Simulation summary

Calculations on the reaction Co(iPr-amd)2(g) + 12 HCOOH(g) → Co(s) + 4 HCN(g) + 24 CO(g) + 27 H2(g) (iPr-amd: N,N'-diisopropylacetamidinate) with RPBE//rev-vdW-DF2 (remark: this method missed its lab check, putting depositions too far uphill) yield an electronic energy change of the reaction, ΔE of 33.97 eV, a Gibbs free energy of reaction at 200 °C and 1 bar partial pressure of each gas of -0.97 eV, a Gibbs free energy of reaction at 300 °C and 1 bar partial pressure of each gas of -6.78 eV and a Gibbs free energy of reaction at 400 °C and 1 bar partial pressure of each gas of -12.62 eV. With r²SCAN, we obtain for a Zn atom (bonded to 4 O; 2.33 Å from the defect) at interstitial H (charge -1; as a hydroxyl; nearest metals In at 2.2 Å, Zn at 2.3 Å, Zn at 2.3 Å, Zn at 2.5 Å and Zn at 2.8 Å) in amorphous indium zinc oxide with an atomic In:Zn ratio of 1:1 (remark: not checked against measurements; a learned potential made the glass; it may ionize in a larger cell; metals trap two of the electrons, and in HSE06 such forms are almost never as stable as charge +1; without the cell's charged background, about 0.2 eV higher per unit of positive charge; with the core hole its sign may differ) an initial-state chemical shift of the Zn 1s binding energy from its mean in the defect-free film of 0.31 eV and a change in the atom's initial-state Zn 1s binding energy on introducing the defect of -0.09 eV.